Computed values

formula  symmetry  method  theoretical band gap [eV]
MgHfB₄  P6/mmm  r²SCAN  0.00